Calculated properties

| formula | space group | case | theory | result |
|---|---|---|---|---|
| CdMgNa<sub>2</sub>F<sub>6</sub> | R3, No. 146 | - | GW (G₀W₀@PBEsol) | calculated lowest direct bandgap 8.069 eV |
| TaF<sub>3</sub>Cl | Pm-3m, No. 221 | lattice fixed to that of VF<sub>3</sub>Cl | LDA | electronic DOS in a window of about ±0.2 eV centered on the Fermi energy 0.277 states/eV per atom |